DFT results

[HSE06] rhombohedral Co2NiCu (R3m): DOS within ~0.2 eV of EF = 0.388 states/eV per atom, spin polarisation near the Fermi level = -46.57 %, max. atomic spin moment ms = 2.089 μ_B
[HSE06] MgBeC (F-43m): directionally averaged hole effective mass (harmonic mean) = 0.399 m_e, enthalpy of mixing ΔH_mix from the Fm-3m end members Mg2C and Be2C = 254.1 meV/atom
[r²SCAN] rhombohedral potassium chromium disulfide (R3m), substitutional Pt on the Cr site, 1 in 7: net magnetic moment of the simulation cell (spin only) = 17 μ_B, max. atomic spin moment ms = 2.939 μ_B
[TM] orthorhombic CsRbPdSe2 (Imm2): me* = 0.75 m_e
[GGA-PBEsol] trigonal TlMnAsI6 (P312), (11-20) face, 7.3 Å film: mean nearest-neighbour distance = 2.708 Å, separation of the film's two opposite outermost atomic planes = 8.603 Å, minimum interatomic distance = 2.581 Å
[LDA] Y2Sc2Ge2N (I4/mmm), (100) surface, 8.5 Å film: calculated energy gap = 0.00 eV
[r²SCAN+D3(BJ)-ATM] TiNb2Mo3 (Cmm2), (010) surface, 4.5 Å film: DOS within ~0.2 eV of EF = 1.175 states/eV per atom
[GGA-PBEsol] orthorhombic MgSc3Pt2 (Pmc2_1): DOS within ~0.4 eV of EF = 0.851 states/eV per atom
[rVV10] monoclinic V2MnBr6 (C2/m) (remark: not the ground state): max. atomic spin moment ms = 4.536 μ_B
[r²SCAN] Cs2Zn3S4 (Ibam): calculated max. energy gap near EF = 3.452 eV, calculated ε(lowest unoccupied) − ε(highest occupied) = 3.452 eV
[HISS] orthorhombic nickel(II) selenite (Pnma) (remark: not the ground state): magnetization M = 0.40 μB/atom
[r²SCAN] Sn2Si5C (Pm), Al substituting for C, 1 in 4: unit-cell edge length a = 6.722 Å, unit cell dimension b = 3.888 Å, c lattice constant = 6.904 Å, doped-site bond distance d_avg, averaged over the 4 nearest neighbours = 2.580 Å, ΔV/V (per-atom volumes) = 3.501 %